{"formula": "inverse perovskite La3InO", "case": "pressurized to 0.5 GPa", "xc": "HSE06 hybrid DFT", "softest optical mode frequency at q = 0 (negative if unstable) [cm⁻¹]": 88.97}
{"formula": "V5S4", "sg": "I4/m", "xc": "vdW-DF3-opt1", "density of electronic states g(E) within roughly 0.2 eV on either side of the Fermi level [states/eV per atom]": 0.618}
{"formula": "Ir2CuAl", "sg": "Fm-3m", "xc": "RPA@PBEsol", "remark": "doubtful: it includes the strain energy of another functional's geometry", "formation energy from the elements [eV atom⁻¹]": -0.36}
{"formula": "ScAlN2", "sg": "R3m", "case": "at 3 GPa", "xc": "r2SCAN meta-GGA", "a [Å]": 3.239, "lattice parameter c [Å]": 16.18, "ρ [g/cm3]": 3.388, "average nearest-neighbor distance ⟨dNN⟩ [Å]": 1.937, "d_min(Sc–first shell) [Å]": 2.033, "distance from scandium to the furthest atom in its first coordination sphere [Å]": 2.131}
{"formula": "Pb2MgSnSe4", "sg": "P2/m", "xc": "r2SCAN meta-GGA", "remark": "without LO-TO splitting", "highest Γ-point phonon frequency [cm⁻¹]": 182}
{"formula": "TiRuNiAl", "sg": "F-43m", "xc": "optB88-vdW", "density of electronic states g(E) within roughly 0.2 eV on either side of the Fermi level [states/eV per atom]": 0.760, "average electron speed at the Fermi level [10⁵ m/s]": 3.198}
{"formula": "ordered Ga0.5Al0.5S", "sg": "P-6m2", "xc": "DFT-LDA", "atomic volume [A^3/atom]": 20.7}
{"formula": "sodium bismuth titanate", "sg": "Imm2", "xc": "SCAN+rVV10", "remark": "doubtful", "me* [m₀]": 1.75}
{"formula": "magnesium hafnate", "sg": "R3c", "xc": "HISS", "calculated band-gap energy [eV]": 7.94}
{"formula": "LaSn2Sb", "sg": "P4/mmm", "xc": "DFT (PBEsol)", "formation energy from the elements [eV atom⁻¹]": -0.66}
{"formula": "Y2ZrRh3", "sg": "P-3m1", "xc": "HSE06 hybrid DFT", "density of electronic states g(E) within roughly 0.2 eV on either side of the Fermi level [states/eV per atom]": 0.540}
{"formula": "ScInAlN3", "sg": "P3m1", "xc": "DFT (PBEsol)", "n_avg (long-wavelength limit, mean over directions)": 2.868, "double refraction (ne − no)": -0.005}